* AuMgPtTa (space group P4/mmm), 2 + 2 superlattice: TPSS average volume per atom 16.7 Å³/atom